Relaxed structures from a DFT study of these cases:
- F on N's site with added H near the interface of Al2O3 on GaN(0001)
- F on N's site near the interface of Al2O3 on GaN(0001)

They can include metastable forms and reference structures, such as a clean host or a free molecule. Learned potentials proposed many of the starting structures, and made any amorphous part.

A periodic cell (Al52FGa75H4N74O79, charge +2), relaxed in HSE06:
285
Lattice="11.4785 0 0 -0.4415 11.47 0 -0.3313 -0.3754 23.6772" pbc="T T T"
N 7.855 5.498 0.044
N 0.792 10.09 0.039
N 8.736 2.457 0.113
N 2.523 4.006 0.082
N 10.951 4.787 0.131
N 6.537 0.173 0.234
N 0.334 1.687 0.189
N 4.747 6.267 0.167
N 6.96 8.556 0.154
N 3.903 9.366 0.182
N 1.68 7.062 0.268
N 10.04 7.835 0.292
N 9.153 10.891 0.281
Ga 5.158 1.483 0.661
Ga 2.157 2.189 0.678
Ga 7.352 3.738 0.661
Ga 4.316 4.47 0.73
Ga 2.544 10.627 0.73
Ga 8.297 0.73 0.841
Ga 10.47 3.004 0.75
Ga 1.222 5.241 0.792
Ga 9.567 6.009 0.784
Ga 6.553 6.753 0.76
Ga 3.485 7.578 0.799
Ga 0.334 8.363 0.818
Ga 5.666 9.83 0.815
Ga 10.963 11.337 0.787
Ga 8.68 9.088 0.873
N 5.184 1.443 2.664
N 2.111 2.192 2.664
N 10.498 2.965 2.714
N 7.398 3.73 2.676
N 4.316 4.492 2.707
N 9.603 6.022 2.747
N 6.528 6.79 2.731
N 3.444 7.569 2.748
N 2.539 10.621 2.706
N 10.951 11.377 2.738
N 8.287 0.691 2.776
N 1.227 5.264 2.772
N 0.346 8.34 2.764
N 8.722 9.093 2.804
N 5.648 9.857 2.76
Ga 3.436 0.93 3.326
Ga 0.352 1.695 3.341
Ga 5.646 3.211 3.316
Ga 2.572 3.953 3.3
Ga 10.908 4.742 3.329
Ga 7.832 5.5 3.345
Ga 4.766 6.276 3.339
Ga 1.68 7.079 3.336
Ga 6.508 0.186 3.353
Ga 8.721 2.48 3.355
Ga 10.052 7.809 3.373
Ga 6.956 8.572 3.39
Ga 3.874 9.364 3.356
Ga 0.794 10.121 3.388
Ga 9.177 10.885 3.384
N 6.518 0.182 5.311
N 3.423 0.934 5.3
N 0.348 1.694 5.315
N 8.743 2.469 5.324
N 5.645 3.223 5.292
N 2.557 3.966 5.307
N 10.927 4.743 5.333
N 7.849 5.517 5.311
N 4.757 6.288 5.308
N 1.669 7.058 5.332
N 10.063 7.805 5.338
N 6.968 8.587 5.342
N 3.867 9.354 5.319
N 0.783 10.104 5.344
N 9.186 10.879 5.342
Ga 1.23 5.257 5.615
Ga 8.287 0.675 5.945
Ga 5.189 1.443 5.935
Ga 7.41 3.736 5.935
Ga 4.333 4.501 5.904
Ga 9.6 6.033 5.948
Ga 6.532 6.799 5.935
Ga 3.447 7.571 5.931
Ga 5.639 9.871 5.942
Ga 11.386 -0.086 5.98
Ga 2.101 2.183 5.955
Ga 10.506 2.948 5.961
Ga 0.333 8.33 5.969
Ga 8.742 9.093 5.964
Ga 2.545 10.625 5.959
N -0.079 -0.086 7.944
N 8.293 0.659 7.904
N 5.172 1.451 7.89
N 2.088 2.197 7.929
N 10.527 2.949 7.935
N 7.428 3.743 7.894
N 4.318 4.517 7.86
N 9.606 6.028 7.911
N 6.531 6.819 7.887
N 3.43 7.568 7.893
N 0.338 8.308 7.934
N 8.77 9.084 7.92
N 5.638 9.881 7.894
N 2.528 10.617 7.916
F 1.235 5.267 8.02
Ga 8.717 2.422 8.539
Ga 5.668 3.221 8.499
Ga 4.776 6.304 8.504
Ga 6.981 8.622 8.517
Ga 3.889 9.385 8.538
Ga 6.513 0.198 8.551
Ga 3.435 0.9 8.584
Ga 2.751 3.812 8.627
Ga 7.806 5.539 8.561
Ga 10.055 7.796 8.605
Ga 0.778 10.113 8.618
Ga 9.191 10.873 8.58
Ga 0.345 1.661 8.655
Ga 10.644 4.673 8.686
Ga 1.734 7.288 8.67
N 5.631 3.259 10.418
N 4.786 6.32 10.417
N 6.989 8.671 10.445
N 6.488 0.25 10.493
N 3.397 0.927 10.532
N 8.747 2.458 10.468
N 2.603 3.978 10.509
N 7.817 5.535 10.517
N 10.071 7.75 10.547
N 3.852 9.374 10.472
N 9.22 10.884 10.523
N 0.347 1.633 10.636
N 10.87 4.737 10.568
N 1.701 7.03 10.562
N 0.803 10.011 10.575
Ga 1.221 5.216 11.015
Ga 7.395 3.718 11.056
Ga 4.404 4.563 11.102
Ga 6.519 6.881 11.086
Ga 3.517 7.595 11.112
Ga 8.768 9.114 11.109
Ga 5.634 9.928 11.074
Ga 8.279 0.669 11.173
Ga 5.154 1.52 11.165
Ga 2.123 2.193 11.239
Ga 10.469 2.9 11.19
Ga 2.54 10.61 11.219
Ga 9.517 6.04 11.316
Ga 0.323 8.248 11.293
Ga -0.514 11.259 11.315
H 8.322 0.634 12.709
O 1.086 5.044 12.828
O 6.598 7.403 12.838
O 4.791 1.948 12.919
O 7.313 3.367 12.865
O 4.774 4.781 12.927
O 3.894 7.513 12.895
O 9.087 8.958 12.924
O 5.32 10.005 12.877
O 1.838 2.48 13.05
O 10.387 3.013 13.091
O 9.035 6.136 13.146
O -0.24 10.702 13.095
O 2.552 10.832 13.087
O 0.236 7.845 13.164
Al 8.15 7.682 13.691
Al 5.6 3.295 13.758
Al 0.5 3.61 13.816
Al 5.308 8.401 13.827
Al 8.7 2.908 13.912
Al 4.048 6.08 13.93
Al 0.847 6.381 13.964
Al 4.153 10.906 13.956
Al 10.57 9.206 14.1
Al 1.131 11.127 14.328
Al 2.834 2.395 14.544
O 8.659 1.325 14.745
O -0.277 5.22 14.829
O 2.447 6.188 14.754
Al 9.342 5.743 14.941
O 6.974 8.635 14.857
O 5.537 0.489 15.004
O 4.13 3.574 15
O 4.261 9.434 14.982
O 5.097 6.879 15.062
O 9.643 7.632 15.102
O 3.055 0.728 15.2
O 0.427 0.777 15.193
O 6.68 2.978 15.211
O 8.974 4.03 15.189
O 0.699 9.605 15.232
O 9.445 10.257 15.22
Al 10.151 0.512 15.382
O 1.36 3.139 15.36
Al 7.032 1.169 15.593
O 7.532 5.955 15.664
Al 7.968 9.649 15.949
Al 6.51 7.335 16.139
Al 7.46 4.231 16.295
Al 4.512 0.844 16.504
Al 2.44 6.503 16.503
Al -0.14 5.092 16.642
O 7.259 11.102 16.558
Al 0.627 1.991 16.653
Al 4.338 3.956 16.733
Al 4.079 9.17 16.673
O 10.328 1.486 16.832
O 0.747 6.559 16.83
O 2.604 8.222 16.84
Al 0.968 9.052 16.888
O 9.742 5.831 16.951
Al 9.61 7.612 17.043
O 7.966 8.281 17.084
O 6.154 1.446 17.199
O 3.807 2.36 17.279
O 5.916 4.518 17.364
O 3.216 5.21 17.41
O 5.33 8.061 17.358
O 10.754 8.906 17.44
O 0.034 3.589 17.515
O 3.983 10.763 17.467
O 8.505 3.834 17.774
Al 9.54 2.463 18.035
Al 7.141 0.369 18.079
O 1.512 1.408 18.135
O 1.54 9.842 18.467
Al 9.058 5.361 18.706
O 8.492 1.184 18.756
Al 3.277 2.317 18.965
O 9.687 7.205 18.996
Al 5.065 7.685 19.073
Al 10.279 9.332 19.116
Al 1.534 -0.026 19.203
Al 5.882 4.639 19.195
O 5.907 10.798 19.254
O -0.632 11.041 19.308
Al 0.307 3.476 19.388
O 2.133 3.681 19.374
Al 2.921 5.325 19.379
O 4.64 6.016 19.419
O 1.656 6.646 19.441
O 3.738 8.818 19.432
O 8.686 10.127 19.379
Al 4.091 10.656 19.366
O 10.552 2.212 19.497
O 10.7 4.962 19.462
O 3.387 0.602 19.605
Al 1.932 8.448 19.65
Al 9.859 0.513 19.687
O 4.796 3.276 19.667
O 7.525 5.202 19.707
Al -0.21 6.671 19.823
O 6.49 8.105 19.947
Al 7.112 9.694 19.874
O 0.099 8.505 20.083
O 1.578 -0.287 21.137
O 6.726 2.099 21.35
O 0.528 3.625 21.319
O 3.035 5.147 21.307
O 3.974 10.624 21.326
O 9.318 0.638 21.418
Al 5.231 2.945 21.54
O 5.797 4.773 21.535
O 2.029 8.644 21.471
O 3.402 2.287 21.559
O 8.956 3.862 21.593
Al 7.593 5.13 21.641
O 10.776 6.322 21.565
O 7.238 9.759 21.644
Al 3.16 0.456 21.665
O 8.013 6.919 21.732
O 4.825 7.644 21.748
O 10.027 9.265 21.754
Al 0.471 9.592 21.762
Al 8.339 2.138 21.898
Al 2.232 3.646 21.851
Al 10.601 4.524 21.911
Al 6.626 8.071 21.886
Al 4.475 5.899 21.975
Al 3.656 9.004 21.996
Al 9.619 7.53 22.139
Al 8.762 10.48 22.135
H -0.022 1.288 22.847
H 6.242 -0.234 22.892
H 1.342 6.708 22.926
N 3.091 0.51 23.651
N 5.259 2.864 23.657

A periodic cell (Al52FGa75H4N74O79, charge +1, net moment 1 μB), relaxed in HSE06:
285
Lattice="11.4785 0 0 -0.4415 11.47 0 -0.3313 -0.3754 23.6772" pbc="T T T"
N 7.859 5.499 0.041
N 0.794 10.093 0.035
N 8.741 2.458 0.112
N 2.527 4.007 0.078
N 10.955 4.789 0.126
N 6.542 0.174 0.234
N 0.336 1.689 0.186
N 4.752 6.269 0.16
N 6.963 8.557 0.153
N 3.907 9.369 0.18
N 1.684 7.066 0.258
N 10.042 7.835 0.287
N 9.156 10.892 0.281
Ga 5.162 1.484 0.664
Ga 2.159 2.19 0.681
Ga 7.357 3.739 0.666
Ga 4.32 4.472 0.73
Ga 2.547 10.628 0.732
Ga 8.302 0.733 0.847
Ga 10.475 3.008 0.756
Ga 1.226 5.244 0.791
Ga 9.573 6.009 0.788
Ga 6.557 6.753 0.764
Ga 3.49 7.579 0.799
Ga 0.337 8.365 0.817
Ga 5.67 9.831 0.819
Ga 10.965 11.34 0.791
Ga 8.684 9.088 0.877
N 5.189 1.444 2.661
N 2.114 2.191 2.657
N 10.504 2.971 2.714
N 7.404 3.731 2.674
N 4.325 4.494 2.697
N 9.61 6.022 2.746
N 6.534 6.79 2.731
N 3.453 7.571 2.74
N 2.543 10.622 2.704
N 10.954 11.38 2.738
N 8.293 0.695 2.777
N 1.234 5.267 2.755
N 0.348 8.344 2.755
N 8.726 9.094 2.805
N 5.654 9.859 2.76
Ga 3.439 0.933 3.329
Ga 0.355 1.7 3.349
Ga 5.651 3.214 3.321
Ga 2.577 3.956 3.299
Ga 10.923 4.747 3.346
Ga 4.769 6.276 3.345
Ga 1.685 7.08 3.335
Ga 6.513 0.188 3.359
Ga 8.729 2.485 3.365
Ga 7.84 5.501 3.354
Ga 10.057 7.807 3.38
Ga 6.96 8.571 3.398
Ga 3.877 9.364 3.36
Ga 0.797 10.122 3.391
Ga 9.181 10.886 3.393
N 6.523 0.183 5.313
N 3.428 0.934 5.297
N 0.349 1.699 5.316
N 8.751 2.473 5.327
N 5.653 3.221 5.29
N 2.572 3.959 5.273
N 10.947 4.75 5.333
N 7.856 5.515 5.313
N 4.759 6.288 5.31
N 1.677 7.075 5.298
N 10.065 7.802 5.339
N 6.97 8.586 5.345
N 3.872 9.359 5.318
N 0.785 10.109 5.342
N 9.188 10.88 5.345
Ga 1.26 5.266 5.664
Ga 5.192 1.445 5.941
Ga 7.416 3.736 5.948
Ga 4.335 4.495 5.913
Ga 6.536 6.795 5.946
Ga 3.445 7.575 5.939
Ga 5.642 9.872 5.949
Ga 11.389 -0.081 5.987
Ga 8.293 0.681 5.957
Ga 2.106 2.191 5.951
Ga 10.513 2.961 5.987
Ga 9.611 6.026 5.973
Ga 0.339 8.328 5.965
Ga 8.747 9.091 5.972
Ga 2.548 10.627 5.963
F 1.695 5.387 7.641
N -0.078 -0.085 7.948
N 8.29 0.661 7.912
N 5.172 1.447 7.892
N 2.09 2.197 7.922
N 10.507 2.949 7.949
N 7.424 3.736 7.902
N 4.343 4.499 7.867
N 9.586 6.016 7.925
N 6.529 6.816 7.893
N 3.437 7.592 7.899
N 0.337 8.309 7.928
N 8.769 9.084 7.925
N 5.639 9.883 7.898
N 2.528 10.621 7.917
Ga 5.667 3.218 8.508
Ga 4.769 6.301 8.497
Ga 6.979 8.617 8.517
Ga 3.885 9.384 8.54
Ga 6.513 0.198 8.554
Ga 3.428 0.908 8.582
Ga 0.335 1.678 8.647
Ga 8.726 2.434 8.55
Ga 2.717 3.847 8.605
Ga 7.816 5.529 8.569
Ga 1.719 7.236 8.646
Ga 10.054 7.775 8.601
Ga 0.777 10.106 8.613
Ga 9.19 10.874 8.58
Ga 10.799 4.724 8.698
N 5.62 3.254 10.431
N 4.768 6.319 10.416
N 6.978 8.67 10.447
N 6.473 0.245 10.499
N 3.386 0.926 10.533
N 8.724 2.441 10.484
N 2.591 3.979 10.507
N 7.788 5.534 10.529
N 10.055 7.744 10.55
N 3.842 9.373 10.477
N 9.21 10.881 10.525
N 0.333 1.632 10.637
N 1.688 7.024 10.562
N 0.793 10.008 10.573
N 10.798 4.724 10.656
Ga 1.172 5.202 10.986
Ga 7.383 3.714 11.062
Ga 4.384 4.562 11.097
Ga 6.498 6.879 11.081
Ga 3.494 7.59 11.106
Ga 8.761 9.109 11.101
Ga 5.622 9.924 11.074
Ga 8.264 0.659 11.178
Ga 5.139 1.518 11.17
Ga 2.108 2.199 11.224
Ga 10.444 2.893 11.2
Ga 2.529 10.609 11.213
Ga 9.49 6.029 11.325
Ga 0.312 8.237 11.277
Ga -0.521 11.259 11.305
H 8.3 0.605 12.716
O 1.106 5.03 12.826
O 6.571 7.412 12.836
O 4.785 1.939 12.936
O 7.309 3.364 12.879
O 4.767 4.779 12.93
O 3.875 7.511 12.896
O 9.072 8.96 12.925
O 5.306 10.008 12.881
O 1.835 2.464 13.047
O 10.387 2.979 13.119
O -0.251 10.697 13.094
O 2.542 10.835 13.088
O 8.997 6.145 13.163
O 0.223 7.841 13.162
Al 8.125 7.688 13.682
Al 5.597 3.296 13.758
Al 0.504 3.598 13.802
Al 5.285 8.401 13.821
Al 8.704 2.906 13.916
Al 4.034 6.077 13.928
Al 0.843 6.371 13.942
Al 4.143 10.912 13.956
Al 10.56 9.198 14.089
Al 1.121 11.124 14.315
Al 2.838 2.391 14.534
O 8.651 1.327 14.756
O -0.289 5.229 14.823
O 2.433 6.191 14.761
Al 9.327 5.751 14.938
O 6.961 8.635 14.861
O 5.535 0.481 15.013
O 4.124 3.576 15.004
O 4.242 9.435 14.982
O 5.082 6.879 15.064
O 9.64 7.637 15.112
O 3.055 0.729 15.205
O 0.424 0.774 15.188
O 6.665 2.978 15.225
O 8.965 4.035 15.194
O 0.698 9.609 15.233
O 9.44 10.255 15.219
Al 10.147 0.51 15.373
O 1.358 3.138 15.358
Al 7.025 1.17 15.597
O 7.519 5.954 15.678
Al 7.964 9.648 15.948
Al 6.498 7.335 16.136
Al 7.455 4.23 16.3
Al 4.507 0.842 16.506
Al 2.425 6.495 16.509
Al 0.625 1.982 16.644
Al -0.157 5.079 16.632
O 7.255 11.099 16.561
Al 4.338 3.954 16.734
Al 4.067 9.165 16.672
O 10.328 1.467 16.834
O 2.589 8.218 16.846
O 0.743 6.523 16.872
Al 0.966 9.074 16.889
O 9.731 5.832 16.956
Al 9.609 7.615 17.037
O 7.963 8.284 17.088
O 6.149 1.441 17.207
O 3.808 2.36 17.286
O 5.914 4.515 17.374
O 3.223 5.212 17.414
O 5.322 8.061 17.358
O 10.757 8.905 17.443
O 0.008 3.573 17.51
O 3.978 10.759 17.468
O 8.505 3.829 17.778
Al 9.553 2.464 18.029
Al 7.144 0.368 18.081
O 1.506 1.404 18.13
O 1.543 9.85 18.47
Al 9.059 5.361 18.703
O 8.495 1.187 18.755
Al 3.287 2.321 18.973
O 9.69 7.212 19.001
Al 5.065 7.686 19.073
Al 10.275 9.323 19.121
Al 1.531 -0.022 19.205
Al 5.885 4.64 19.202
O 5.906 10.799 19.255
O -0.633 11.034 19.313
Al 0.307 3.475 19.384
O 2.132 3.681 19.364
Al 2.923 5.325 19.377
O 4.642 6.017 19.424
O 3.738 8.819 19.431
O 8.684 10.127 19.375
Al 4.09 10.658 19.364
O 10.556 2.207 19.5
O 10.703 4.962 19.456
O 1.664 6.647 19.453
O 3.387 0.604 19.604
Al 9.859 0.511 19.685
O 4.798 3.277 19.673
O 7.529 5.205 19.708
Al 1.934 8.45 19.65
Al -0.205 6.669 19.817
O 6.49 8.105 19.945
Al 7.111 9.694 19.873
O 0.104 8.505 20.082
O 1.579 -0.282 21.137
O 6.731 2.1 21.347
O 0.532 3.627 21.315
O 3.041 5.143 21.304
O 3.975 10.627 21.323
O 9.318 0.636 21.416
Al 5.236 2.945 21.549
O 5.802 4.774 21.531
O 2.032 8.651 21.47
O 3.402 2.287 21.554
O 8.959 3.862 21.59
Al 7.598 5.131 21.645
O 10.777 6.322 21.559
O 7.24 9.76 21.642
Al 3.162 0.458 21.669
O 8.015 6.921 21.729
O 4.827 7.646 21.744
O 10.027 9.266 21.747
Al 0.473 9.595 21.762
Al 8.342 2.139 21.9
Al 2.233 3.647 21.856
Al 10.604 4.524 21.912
Al 6.628 8.072 21.889
Al 4.478 5.9 21.972
Al 3.659 9.008 21.998
Al 9.622 7.53 22.137
Al 8.764 10.48 22.136
H -0.022 1.29 22.845
H 6.248 -0.233 22.892
H 1.347 6.713 22.917
N 3.095 0.512 23.648
N 5.263 2.865 23.65

A periodic cell (Al52FGa75H4N74O79), relaxed in HSE06:
285
Lattice="11.4785 0 0 -0.4415 11.47 0 -0.3313 -0.3754 23.6772" pbc="T T T"
N 7.859 5.497 0.035
N 0.794 10.091 0.031
N 8.741 2.454 0.106
N 2.53 4.001 0.072
N 10.954 4.786 0.117
N 4.754 6.268 0.147
N 6.544 0.168 0.235
N 0.333 1.682 0.171
N 1.685 7.064 0.248
N 6.962 8.555 0.151
N 3.91 9.366 0.178
N 10.042 7.835 0.28
N 9.156 10.889 0.279
Ga 5.164 1.479 0.666
Ga 2.158 2.178 0.668
Ga 7.361 3.736 0.669
Ga 4.328 4.47 0.718
Ga 2.548 10.621 0.736
Ga 10.477 3.003 0.751
Ga 1.226 5.242 0.784
Ga 9.573 6.008 0.786
Ga 6.555 6.751 0.766
Ga 3.491 7.573 0.797
Ga 0.337 8.362 0.815
Ga 5.669 9.827 0.829
Ga 10.966 11.338 0.794
Ga 8.303 0.731 0.853
Ga 8.683 9.085 0.881
N 2.115 2.168 2.631
N 5.192 1.438 2.658
N 10.507 2.965 2.703
N 7.411 3.727 2.671
N 4.342 4.489 2.673
N 1.236 5.258 2.74
N 9.606 6.023 2.735
N 6.529 6.787 2.729
N 3.45 7.562 2.733
N 0.345 8.342 2.747
N 2.545 10.609 2.703
N 10.954 11.377 2.737
N 8.293 0.694 2.78
N 8.721 9.094 2.804
N 5.648 9.853 2.765
Ga 3.442 0.921 3.331
Ga 5.658 3.209 3.322
Ga 2.594 3.933 3.256
Ga 10.918 4.745 3.336
Ga 1.681 7.077 3.333
Ga 6.514 0.181 3.371
Ga 0.358 1.698 3.353
Ga 8.738 2.483 3.376
Ga 7.838 5.501 3.359
Ga 4.763 6.269 3.354
Ga 10.055 7.807 3.385
Ga 6.957 8.566 3.407
Ga 3.873 9.348 3.378
Ga 0.795 10.117 3.399
Ga 9.182 10.884 3.401
N 2.605 3.916 5.187
N 6.529 0.172 5.321
N 3.439 0.914 5.293
N 0.355 1.704 5.316
N 8.768 2.478 5.335
N 5.668 3.21 5.284
N 10.939 4.757 5.307
N 7.851 5.519 5.31
N 4.744 6.278 5.313
N 1.657 7.06 5.285
N 10.056 7.811 5.333
N 6.962 8.581 5.348
N 3.86 9.329 5.332
N 0.781 10.106 5.342
N 9.189 10.884 5.347
Ga 1.276 5.226 5.591
Ga 5.198 1.437 5.946
Ga 2.124 2.184 5.945
Ga 4.334 4.476 5.911
Ga 11.393 -0.076 5.998
Ga 8.299 0.689 5.97
Ga 10.533 2.986 6.014
Ga 7.425 3.738 5.953
Ga 9.609 6.036 5.982
Ga 6.52 6.79 5.957
Ga 3.406 7.542 5.985
Ga 0.331 8.322 5.99
Ga 8.738 9.097 5.978
Ga 5.627 9.859 5.966
Ga 2.544 10.612 5.973
F 1.864 5.034 7.392
N 8.303 0.703 7.921
N 5.185 1.441 7.894
N 2.124 2.169 7.918
N 7.449 3.746 7.901
N 4.398 4.471 7.866
N 9.547 6.065 7.919
N 6.495 6.821 7.9
N 3.308 7.511 7.937
N 0.299 8.358 7.935
N 8.734 9.121 7.926
N 5.598 9.87 7.911
N 2.524 10.608 7.921
N -0.08 -0.052 7.953
N 10.581 3.068 7.973
Ga 8.793 2.497 8.548
Ga 5.705 3.208 8.512
Ga 4.723 6.295 8.498
Ga 6.954 8.62 8.518
Ga 3.82 9.312 8.546
Ga 6.519 0.193 8.553
Ga 3.442 0.885 8.583
Ga 0.35 1.717 8.638
Ga 2.77 3.813 8.6
Ga 7.815 5.544 8.567
Ga 10.027 7.818 8.591
Ga 0.772 10.104 8.617
Ga 9.19 10.902 8.581
Ga 10.978 4.958 8.687
Ga 1.468 6.977 8.674
N 5.63 3.259 10.438
N 4.759 6.328 10.423
N 6.48 0.251 10.5
N 3.394 0.932 10.538
N 8.734 2.462 10.482
N 2.592 3.986 10.503
N 7.787 5.548 10.531
N 6.974 8.678 10.45
N 3.84 9.379 10.485
N 9.209 10.899 10.53
N 0.337 1.655 10.637
N 10.048 7.769 10.553
N 0.787 10.035 10.583
N 10.809 4.755 10.674
N 1.683 7.063 10.66
Ga 1.181 5.234 10.999
Ga 7.392 3.729 11.063
Ga 4.385 4.57 11.092
Ga 6.491 6.886 11.075
Ga 3.473 7.599 11.109
Ga 8.756 9.125 11.1
Ga 5.615 9.93 11.063
Ga 8.27 0.683 11.169
Ga 5.146 1.524 11.17
Ga 2.112 2.21 11.22
Ga 10.455 2.937 11.177
Ga 2.527 10.615 11.212
Ga 9.497 6.042 11.313
Ga 0.311 8.261 11.291
Ga -0.521 11.285 11.301
H 8.302 0.644 12.709
O 1.126 5.019 12.85
O 6.574 7.413 12.838
O 4.798 1.941 12.941
O 7.314 3.377 12.885
O 4.76 4.781 12.934
O 3.889 7.518 12.905
O 9.064 8.979 12.932
O 5.318 10.009 12.88
O 1.84 2.454 13.055
O 10.393 2.98 13.119
O -0.253 10.712 13.099
O 2.548 10.847 13.098
O 8.995 6.156 13.164
O 0.199 7.858 13.196
Al 8.126 7.696 13.674
Al 5.599 3.306 13.753
Al 0.507 3.591 13.795
Al 5.289 8.397 13.813
Al 8.717 2.909 13.905
Al 4.028 6.083 13.929
Al 0.838 6.375 13.936
Al 4.156 10.903 13.945
Al 10.56 9.209 14.083
Al 1.122 11.143 14.311
Al 2.834 2.404 14.543
O 8.646 1.336 14.763
O -0.301 5.247 14.828
O 2.426 6.208 14.769
Al 9.322 5.756 14.929
O 6.96 8.633 14.866
O 5.525 0.478 15.016
O 4.118 3.586 15.01
O 4.245 9.432 14.981
O 5.081 6.871 15.072
O 9.628 7.641 15.123
O 0.414 0.791 15.18
O 3.039 0.75 15.229
O 6.651 2.982 15.234
O 8.963 4.035 15.193
O 0.704 9.639 15.245
O 9.441 10.257 15.227
Al 10.141 0.512 15.37
O 1.348 3.151 15.367
Al 7.016 1.176 15.595
O 7.518 5.952 15.69
Al 7.963 9.646 15.949
Al 6.495 7.333 16.135
Al 7.456 4.228 16.302
Al 4.495 0.843 16.504
Al 2.415 6.491 16.517
Al 0.619 1.977 16.64
Al -0.169 5.066 16.628
O 7.249 11.098 16.558
Al 4.344 3.958 16.737
Al 4.061 9.159 16.667
O 10.326 1.446 16.844
O 0.746 6.484 16.916
O 2.576 8.219 16.852
Al 0.97 9.104 16.895
O 9.726 5.832 16.97
Al 9.608 7.616 17.032
O 7.962 8.289 17.098
O 6.142 1.437 17.209
O 3.809 2.366 17.294
O 5.917 4.515 17.384
O 3.233 5.218 17.422
O 5.319 8.06 17.359
O 10.765 8.899 17.447
O -0.021 3.559 17.513
O 3.971 10.755 17.465
O 8.504 3.823 17.781
Al 9.56 2.463 18.028
Al 7.144 0.368 18.076
O 1.497 1.403 18.131
O 1.548 9.86 18.478
Al 9.06 5.36 18.702
O 8.493 1.187 18.754
Al 3.294 2.325 18.98
O 9.693 7.221 19.011
Al 5.065 7.685 19.073
Al 10.27 9.31 19.125
Al 1.526 -0.017 19.21
Al 5.888 4.641 19.209
O 5.904 10.797 19.25
O -0.635 11.025 19.317
Al 0.305 3.469 19.384
O 2.129 3.681 19.357
Al 2.924 5.324 19.374
O 4.645 6.018 19.433
O 3.739 8.818 19.429
O 8.681 10.125 19.37
Al 4.087 10.656 19.356
O 10.555 2.201 19.507
O 10.702 4.959 19.461
O 1.671 6.648 19.466
O 3.388 0.606 19.602
Al 9.855 0.505 19.68
O 4.8 3.277 19.677
O 7.534 5.207 19.709
Al 1.936 8.451 19.651
Al -0.199 6.668 19.814
O 6.492 8.103 19.943
Al 7.109 9.692 19.869
O 0.11 8.504 20.084
O 1.578 -0.278 21.136
O 6.733 2.096 21.336
O 0.534 3.624 21.311
O 3.043 5.137 21.3
O 3.978 10.625 21.317
O 9.315 0.632 21.412
O 3.401 2.284 21.548
O 5.806 4.772 21.525
O 2.036 8.657 21.47
Al 5.24 2.941 21.553
O 8.959 3.859 21.586
Al 7.6 5.131 21.649
O 10.78 6.322 21.557
O 7.238 9.76 21.639
Al 3.165 0.455 21.667
O 8.015 6.922 21.727
O 4.828 7.648 21.739
O 10.025 9.266 21.739
Al 0.474 9.597 21.762
Al 8.343 2.135 21.897
Al 2.234 3.644 21.855
Al 10.605 4.523 21.905
Al 6.629 8.072 21.89
Al 4.48 5.9 21.962
Al 3.663 9.009 22
Al 9.623 7.529 22.132
Al 8.762 10.479 22.137
H -0.031 1.279 22.83
H 6.253 -0.242 22.894
H 1.347 6.714 22.907
N 3.1 0.503 23.64
N 5.269 2.858 23.639
